We ran DFT (r2SCAN) on Ni3S8 (R-3) and found that its formation energy per atom is -0.30 eV/atom.
We ran r²SCAN+rVV10 on the (301) surface of paraelectric SbSI (Pnma) and found that its surface energy is 0.22 J/m².
When the (001) surface of D022-TiGa3 (I4/mmm) is calculated with DFT (r2SCAN), the surface energy is 1.55 J/m².
When tetragonal V2Mn4Al3 (I4/mmm, No. 139) is calculated with DFT (r2SCAN), the maximum magnetic moment on an individual atom is 3.32 Bohr magnetons, the spontaneous magnetization is 0.00 T, the magnitude of the spin polarization at the Fermi level is 0.00 % and the ferromagnetic stabilization energy relative to the lowest competing magnetic order is -61 meV per magnetic atom.
We ran DFT (r2SCAN) on trigonal ordered Sc0.5Ga0.5N (P3m1, No. 156) and found that its mass density is 5.06 g/cm³, its energy relative to competing phases is 191 meV atom⁻¹ and its cohesive energy per atom is 5.34 eV/atom.
When the orthorhombic platinum silicide(011) surface is calculated with r²SCAN+rVV10, the work function is 5.03 eV. Experimentally, PtSi (Pnma) has a work function of 4.97 eV.
We ran DFT (r2SCAN) on orthorhombic magnesium germanium nitride and found that its hole polaron level depth (ε_pol − E_VBM) is 0.59 eV and its self-trapping energy E_ST of a hole is 0.04 eV.
We ran DFT (r2SCAN) on the hexagonal Lu2Se(10-10) surface (P63/mmc, No. 194) and found that its work function is 3.93 eV.